Computed values

We ran r2SCAN on the GeHgRb₂Se₄ (001) surface [I4̄2m, tetragonal] (17.3 Å thick) and found that its surface energy is 0.62 J/m2.